Simulation summary

- monoclinic Al8TaTi (space group No. 10): PBE mean distance from Ti to its 12 nearest neighbours 2.880 Å, mean distance from Ta to its 12 nearest neighbours 2.884 Å